## silicon-I, nearest-neighbor C(Si)–Zn(Si) pair, charge -1, spin 1/2, about Cs symmetry, nucleus: Si with 4 Si at 2.36 to 2.37 Å, 3.88 Å from the atom with the most spin, mean of 2 alike
DD-PBE0 on HSE06 geometries results
remark: the isotropic part lacks core polarization
²⁹Si a_iso: -7.08 MHz
²⁹Si anisotropic hyperfine parameter b (with A∥ = a + 2b): -2.41 MHz